compound, symmetry, case, method, result
Au6Cu, P4/mmm, -, r²SCAN+rVV10, formation energy per atom 0.07 eV per atom
V3GaO8, Cm, -1.2% uniaxial strain along [010], LDA, calculated bandgap energy 0.00 eV